DFT results

Sc4ZrTi2O12 [R-3] by HSE -> computed band gap 4.62 eV